Computed values

Mo2C in Pbcn, B migration by the interstitial mechanism / PBEsol on rescaled r²SCAN geometries (remark: not checked against measurements) / migration barrier for diffusion in three dimensions (without zero-point energy): 2.88 eV / migration barrier for diffusion in three dimensions (with zero-point energy from r2SCAN): 2.86 eV
titanium disilicide in Cmcm, orthorhombic, diffusion of interstitial carbon / DFT (r2SCAN) (remark: not checked against measurements) / migration barrier for diffusion in three dimensions (without zero-point energy): 1.98 eV / migration barrier for diffusion in three dimensions (with zero-point energy): 1.93 eV
RuO2 in P42/mnm, N migration by the interstitial mechanism, at rest N takes a site of O and pushes that atom out / PBEsol on rescaled r²SCAN geometries (remark: not checked against measurements; run without spin, though r2SCAN would give the crystal moments) / migration barrier for diffusion in three dimensions (without zero-point energy): 1.30 eV / migration barrier for diffusion in three dimensions (with zero-point energy from r2SCAN): 1.26 eV
vanadium carbide in Fm-3m, cubic, diffusion of interstitial fluorine, stable configuration: substitutional F on the C sublattice plus the ejected C atom / PBEsol on rescaled r²SCAN geometries (remark: not checked against measurements; run without spin, though r2SCAN would give the crystal moments; the small cell strains the saddle, raising its energy; a lower path may have been missed) / migration barrier for diffusion in three dimensions (without zero-point energy): 3.84 eV / migration barrier for diffusion in three dimensions (with zero-point energy from r2SCAN): 3.85 eV
zirconium disilicide in Cmcm, orthorhombic, diffusion of interstitial argon, stable configuration: substitutional Ar on the Si sublattice plus the ejected Si atom / r²SCAN+rVV10 on rescaled r²SCAN geometries (remark: not checked against measurements; the small cell strains the saddle, raising its energy; reaching this path from the most stable site may cost more) / migration barrier for diffusion in three dimensions (without zero-point energy): 3.78 eV / migration barrier for diffusion in three dimensions (with zero-point energy from r2SCAN): 3.78 eV
molybdenum phosphide in P-6m2, hexagonal, diffusion of interstitial carbon / r²SCAN+rVV10 on rescaled r²SCAN geometries (remark: not checked against measurements) / migration barrier for diffusion in three dimensions (without zero-point energy): 1.84 eV / migration barrier for diffusion in three dimensions (with zero-point energy from r2SCAN): 1.83 eV
tantalum diboride in P6/mmm, hexagonal, diffusion of interstitial chlorine / r²SCAN+rVV10 on rescaled r²SCAN geometries (remark: not checked against measurements; the real crystal is probably full of vacancies, unlike this ideal one; the small cell strains the interstitial, raising its energy; the small cell strains the saddle, raising its energy) / migration barrier for diffusion in three dimensions (without zero-point energy): 1.07 eV / migration barrier for diffusion in three dimensions (with zero-point energy from r2SCAN): 1.05 eV